r2SCAN+D3(BJ) predicts that RuS2 (P63/mmc) has a density of 5.166 g/cm³, a mean distance to the nearest neighbour of 2.365 Å, a lattice constant a of 3.288 Å, a lattice constant c of 11.34 Å and a shortest distance from Ru to another atom of 2.365 Å. In the lab, RuS2 (pyrite, Pa-3) shows a density of 6.248 g/cm³ (298 K, X-ray diffraction).
HSE06+D3 predicts that C₆H₈P₂ (P2₁/c, no. 14) has a density of 1.419 g/cm³, a mean distance to the nearest neighbour of 1.209 Å, a lattice constant a of 4.852 Å, a lattice constant b of 6.218 Å, a lattice constant c of 11.89 Å and a β of the conventional cell of 112.0 °.
r²SCAN gives SrPt3B (P4mm) a density of 13.73 g/cm³, a mean distance to the nearest neighbour of 2.310 Å, a lattice constant a of 4.057 Å, a lattice constant c of 5.025 Å and a mean distance from the Sr site to its 16 nearest neighbours of 3.157 Å.
r²SCAN gives CrCo₃S₄ (P-43m, no. 215) (biaxially strained by -1% in the (001) plane) a density of 4.580 g/cm³, a mean distance to the nearest neighbour of 2.162 Å, a shortest distance from Co to its first shell of neighbours of 2.178 Å, a longest distance from Co to its first shell of neighbours of 2.178 Å and a strain normal to the (001) plane of 0.622 %.
HSE06 gives ScNaSnS₄ (Imma, no. 74) a density of 3.195 g/cm³, a mean distance to the nearest neighbour of 2.576 Å, a lattice constant a of 7.696 Å, a lattice constant b of 7.741 Å, a lattice constant c of 10.99 Å and a mean distance from the Na site to its 4 nearest neighbours of 2.626 Å.
r²SCAN gives ZrVTi₂Si₄ (Pmmm, no. 47) a density of 4.866 g/cm³, a mean distance to the nearest neighbour of 2.576 Å, a lattice constant a of 3.610 Å, a lattice constant b of 4.385 Å, a lattice constant c of 7.551 Å and a mean distance from the V site to its 12 nearest neighbours of 2.735 Å.
r²SCAN gives Os₃Si (Fm-3m, no. 225) a density of 17.99 g/cm³, a mean distance to the nearest neighbour of 2.618 Å, a lattice constant a of 6.047 Å and a mean distance from the Os site to its 8 nearest neighbours of 2.618 Å.
r²SCAN predicts that HfRu5Si4 (P4/mmm) has a density of 9.989 g/cm³, a mean distance to the nearest neighbour of 2.532 Å, a lattice constant a of 2.951 Å and a mean distance from the Hf site to its 14 nearest neighbours of 2.902 Å.
HSE06 gives Pb2SeTe (P3m1) a density of 6.412 g/cm³, a mean distance to the nearest neighbour of 3.000 Å, a lattice constant a of 5.352 Å, a lattice constant c of 6.483 Å and a mean distance from the Pb site to its 4 nearest neighbours of 3.079 Å.
r²SCAN predicts that CdHgMn₂S₄ (I-42m, no. 121) has a density of 4.796 g/cm³, a mean distance to the nearest neighbour of 2.463 Å, a lattice constant a of 5.768 Å, a lattice constant c of 11.47 Å and a mean distance from the Mn site to its 4 nearest neighbours of 2.432 Å.
r²SCAN predicts that MnIrCoGe (F-43m, no. 216) has a density of 12.10 g/cm³, a mean distance to the nearest neighbour of 2.565 Å, a lattice constant a of 5.924 Å and a mean distance from the Ir site to its 8 nearest neighbours of 2.565 Å.
r²SCAN gives ordered Nb₃Ga₀.₅Al₀.₅ (P-6m2, no. 187) a density of 7.801 g/cm³, a mean distance to the nearest neighbour of 2.890 Å, a lattice constant a of 5.817 Å, a lattice constant c of 4.752 Å and a mean distance from the Nb site to its 12 nearest neighbours of 2.908 Å.